| formula | space group | system | theory | remark | result |
|---|---|---|---|---|---|
| As2O3 (arsenic trioxide) | C2, no. 5 | ultrathin sheet, 1 layer | DFT (LDA) | - | electron affinity (EA) 2.19 eV |
| Ni8Mn3Sc | P3m1, no. 156 | Mo atom occupying a Mn lattice site (next to 3 Mn, 12 Ni and 1 Sc), 1 in 9 | DFT (r2SCAN) | doubtful | ΔE_sub 1.19 eV |
| Ga7N3SbAs3 | R3, no. 146 | - | DFT (r2SCAN) | doubtful | hole effective mass (harmonic mean over directions) 0.774 m₀ |
| PdLiRbF6 | P312, no. 149 | (11-20) facet, 10.5 Å film | DFT (r2SCAN) | - | IP 7.61 eV |
| MgBe2S3 | Cc | - | GW (G₀W₀@PBEsol) | - | computed minimum direct energy gap 4.472 eV |
| GaIn5P6 | C2, no. 5 | (100) facet, 12.3 Å film | DFT (PBEsol) | - | electron affinity (EA) 4.04 eV |
| AuEuAs | P6_3/mmc, no. 194 | - | DFT (r2SCAN) | - | atomic volume 23.7 Å³/atom |
| Al8Cr4Lu | I4/mmm, no. 139 | neutral Lu on the Al site (12-fold site), 26-atom cell | PBEsol+DMFT | - | maximum long-time d-shell magnetic moment in the paramagnetic phase 0.736 μB; largest instantaneous d-electron local moment 2.145 μB |